At the r²SCAN+D3(BJ) level, ZrNbSn2Te8 in Pm shows an avg. distance from Te to its 3 NNs of 2.919 Å.
At the DFT-r2SCAN level, Ga₂Al₂S₂Te₃Se in P1, triclinic shows an avg. distance from Te to its 3 NNs of 2.652 Å.
According to HSE06+D3, ScSb₃Se₄TeS in Pm, monoclinic has an avg. distance from Te to its 3 NNs of 2.969 Å and an avg. distance from S to its 3 NNs of 2.638 Å.
According to r²SCAN+D3(BJ), ZrTiTe₂Se₂ in P2/m, monoclinic has an avg. distance from Te to its 3 NNs of 2.850 Å.
According to r²SCAN+rVV10, ordered Sb₈Te₂.₅Se₀.₅ in P2/m, monoclinic has an avg. distance from Te to its 3 NNs of 3.034 Å and an avg. distance from Se to its 3 NNs of 3.042 Å.
According to DFT-HSE06, Ba2Sc2Au2TeSe5 in Pm has an avg. distance from Te to its 3 NNs of 2.911 Å and an avg. distance from Se to its 3 NNs of 2.723 Å.
At the DFT-PBEsol level, Sn₂Ge₄Te₅S in Pm, monoclinic shows an avg. distance from Te to its 3 NNs of 2.827 Å and an avg. distance from S to its 3 NNs of 2.550 Å.
According to DFT-r2SCAN, Cu4Zr2Te5S in Cm has an avg. distance from Te to its 3 NNs of 2.643 Å and an avg. distance from S to its 3 NNs of 2.414 Å.
At the rev-vdW-DF2 level, Ga₄Ge₄Te₃S in Pm, monoclinic shows an avg. distance from Te to its 3 NNs of 2.680 Å and an avg. distance from S to its 3 NNs of 2.437 Å.
At the r²SCAN+D3(BJ) level, ordered InTe₀.₅Se₀.₅ in P2/m, monoclinic shows an avg. distance from Te to its 3 NNs of 2.832 Å and an avg. distance from Se to its 3 NNs of 2.666 Å.
According to r²SCAN+D3(BJ), Mo₃Te₂Se₄ in Cm, monoclinic has an avg. distance from Te to its 3 NNs of 2.707 Å.
According to DFT-r2SCAN, K₂Sc₂TeSeS₂ in Cm, monoclinic has an avg. distance from Te to its 3 NNs of 2.908 Å and an avg. distance from Se to its 3 NNs of 2.727 Å.